Simulation summary

We ran r2SCAN on a Zn atom (neighbours O at 2.00, 2.03, 2.05 and 2.23 Å; H at 1.79 Å; nearest metal In at 2.93 Å; 1.79 Å from the defect) at interstitial H (charge -1; as H on metal; nearest metals Zn at 1.8 Å, In at 1.9 Å, Zn at 2.5 Å, In at 3.4 Å and Zn at 3.5 Å) in amorphous InGaZnO4 (cooled at 3 K/ps) (remark: such values missed their lab check; a learned potential made the glass; usually not the lowest form at this charge; includes a lasting rearrangement of the glass) and found that its quadrupole coupling C_Q of ⁶⁷Zn is 26.7 MHz and its field-gradient asymmetry η is 0.31.

We ran HSE06 on r²SCAN geometries on a Zn atom (bonded to 4 O; 3.24 Å from the defect) at an O vacancy (charge +2; the missing O was bonded to 1 In and 3 Zn; nearest metals Zn at 1.9 Å, In at 2.1 Å, Zn at 2.2 Å, Zn at 3.1 Å and Zn at 3.2 Å) in amorphous In-Zn-O with In:Zn = 1:1 (remark: such values missed their lab check; a learned potential made the glass) and found that its quadrupole coupling C_Q of ⁶⁷Zn is 24.6 MHz.

When a Zn atom (bonded to 4 O; to 3 O without the defect; 3.18 Å from the defect) at an O vacancy (charge 0; the missing O was bonded to 2 Ga and 1 Zn; nearest metals Ga at 1.4 Å, Ga at 1.4 Å, Zn at 2.1 Å, In at 3.1 Å and Zn at 3.2 Å) in a-In–Ga–Zn–O with cation ratio In:Ga:Zn = 1:1:2 is calculated with HSE06 on r²SCAN geometries (remark: such values missed their lab check; a learned potential made the glass), the quadrupole coupling C_Q of ⁶⁷Zn is -32.2 MHz.

We ran HSE06 on r²SCAN geometries on a Zn atom (bonded to 4 O; 3.52 Å from the defect) at an O vacancy holding one H (charge +1; as H on metal; the missing O was bonded to 1 In and 3 Zn; nearest metals Zn at 1.9 Å, Zn at 2.0 Å, In at 2.3 Å, Zn at 2.4 Å and Zn at 3.1 Å) in amorphous In-Zn-O with In:Zn = 1:3 (remark: such values missed their lab check; a learned potential made the glass) and found that its quadrupole coupling C_Q of ⁶⁷Zn is 21.3 MHz.